Calculated properties

With HSE12s, we obtain for a CrRh2(010) slab (Cmcm) (d_slab = 13.7 Å) (remark: doubtful: it includes the strain energy of another functional's geometry) a surface energy of 2.8 J/m².
Calculations on a sheet of Ga3SeS2 with GGA-PBEsol (remark: doubtful) yield an ionization energy of 6.0 eV.
With GGA-PBEsol, we obtain for CoAgAl2 (Fm-3m) (remark: without LO-TO splitting) a highest zone-center phonon of 292 cm⁻¹.
Calculations on a neutral cadmium self-interstitial in KAgCdS2 (P2/c) (vs. pure elements, 30 atoms/cell) with HSE (remark: doubtful: it includes the strain energy of another functional's geometry) yield a formation energy of 1.8 eV.
Calculations on a neutral missing niobium atom (14-fold site) in Nb3In (P4/mmm) (32-atom host supercell) with r²SCAN yield a mean outward shift of the defect site's first shell of neighbours of -0.044 Å and a largest shift of a host atom of 0.126 Å.
Calculations on a (110) film of MgMnRhPt (~9 Å thick, outermost Mg replaced by Cd) with WC yield a calculated band gap of 0.0 eV.
Calculations on an iron-on-cobalt substitution (site 1 of 2) in Co2AgCu4 (R3m) (x_Fe = 12.5%) with r²SCAN yield a density of states within about 0.4 eV of the Fermi level of 0.488 states/eV per atom, a spin polarisation near the Fermi level of -42.61 %, a net spin moment of the cell of 16.29 μB and a largest spin moment on one atom of 3.133 μB.
Calculations on a MnAlGe(100) slab (Pnma) (d_slab = 12.4 Å) with r²SCAN yield a largest spin moment on one atom of 3.805 μB.
Calculations on cubic BaSi2 with GGA-PBEsol yield a calculated gap between filled and empty levels of 0.000 eV.
Calculations on neutral sulfur on the selenium site (next to 4 Zn) in HgZn5S4Se2 (P1) (24-atom host supercell) with r²SCAN yield a mean outward shift of the defect site's first shell of neighbours of -0.078 Å and a largest shift of a host atom of 0.086 Å.
Calculations on the (110) surface of Pt5B2 (C2/c) (9.0 Å film) with r²SCAN+SOC yield a density of states within about 0.2 eV of the Fermi level of 0.389 states/eV per atom.
Calculations on Nb4Ru5Co (C2/m) with optPBE-vdW yield a density of states within about 0.2 eV of the Fermi level of 0.627 states/eV per atom.
Calculations on Co4Fe4PdPt3Ni4 (C2/m) with PET-OMat-S (machine-learned potential) yield a shear modulus (Hill average) of 90.82 GPa, a Young's modulus (Hill average) of 230.4 GPa, a highest zone-centre vibration of the computed cell of 270.5 cm⁻¹, an energy of mixing from CoFePdNi and CoFePtNi in the P2/m structure of -0.317 meV/atom, a Poisson's ratio (Hill average) of 0.269 and a longitudinal speed of sound in a polycrystal of 4.993 km/s.
Calculations on neutral copper on the silver site in AgCu5 (P4/mmm) (54-atom host supercell) with N12 yield a density of states within about 0.4 eV of the Fermi level of 0.277 states/eV per atom.
With HSE, we obtain for a MnRhTe(110) slab (F-43m) (d_slab = 8.6 Å) a work function of 4.6 eV.
Calculations on a silver-on-platinum substitution in MoPtPdNi (P4mm) (1 of 8 replaced) with r²SCAN yield a density of states within about 0.4 eV of the Fermi level of 0.812 states/eV per atom.
With PET-OMat-S (machine-learned potential), we obtain for Se substituting for S (next to 2 Au) in LaAuS2 (Pc) (1 in 16) a substitution energy of 0.3 eV.
Calculations on BaSr3Mg2S4Br4 (Amm2) with AM05 (remark: doubtful) yield a hole mass (harmonic mean over directions) of 0.747 m_e.
With r²SCAN-L, we obtain for Rb2Al2Se3S (P1) a volume of 31 Å³ per atom.
Calculations on a V2CoNiSi2(11-20) slab (R-3m) (d_slab = 5.7 Å) with PBEsol+DMFT yield a largest lasting moment of a d shell in the paramagnet of 2.326 μB and a largest instantaneous moment of a d shell of 2.849 μB.
With HSE, we obtain for a neutral manganese self-interstitial in CsMnCrF6 (P312) (27-atom host supercell) a calculated widest gap near the Fermi level of 2.822 eV, a calculated gap between filled and empty levels of 2.822 eV, a net spin moment of the cell of 31 μB and a largest spin moment on one atom of 4.638 μB.
With BLYP, we obtain for the (010) surface of Fe5PtPdNi3 (Amm2) (5.4 Å film) (remark: doubtful: it includes the strain energy of another functional's geometry) a surface energy of 1.7 J/m².
Calculations on a neutral Ag interstitial in Ba3LaRu2O9 (P63/mmc) (30-atom cell) with r²SCAN yield a largest shift of a host atom of 0.506 Å.
Calculations on a neutral missing sulfur atom (site 2 of 2) in SnSTe (R3m) (vs. pure elements, 24 atoms/cell) with r²SCAN yield a formation energy of 1.3 eV.
Calculations on a zinc-on-indium substitution in chalcopyrite AgInS2 (1 of 8 replaced) with GGA-PBEsol yield a substitution energy of 0.5 eV.
Calculations on an AuSn3Sb(010) slab (P21/c) (d_slab = 4.5 Å) with HSE yield a calculated band gap of 0.0 eV.
Calculations on a Mg2ScZn(110) slab (P4mm) (d_slab = 4.4 Å) with LDA (remark: doubtful: it includes the strain energy of another functional's geometry) yield a surface energy of 1.0 J/m².
With HSEsol, we obtain for a Sc5CO5(100) slab (C2/m) (d_slab = 9.4 Å) (remark: doubtful: it includes the strain energy of another functional's geometry) a surface energy of 2.7 J/m².
Calculations on the (100) surface of CdHg4SeTe4 (Imm2) (9.1 Å film) with GGA-PBEsol yield an electron affinity of 4.4 eV.
With GAM, we obtain for a neutral missing tantalum atom (next to 1 Al, 12 Cr and 3 Ta) in Ta3VCr7Al (P3m1) (36-atom host supercell) a density of states within about 0.4 eV of the Fermi level of 0.942 states/eV per atom.
Calculations on SnSi2GeSe8 (C2) with HSE yield a formation energy of -0.4 eV per atom.
Calculations on the (010) surface of ZrSb (Cmcm) (15.6 Å film) with HSE yield a calculated band gap of 0.0 eV.